Computed values

In4Ga4SSe7 in P3m1 by rSCAN → calculated smallest direct gap 0.924 eV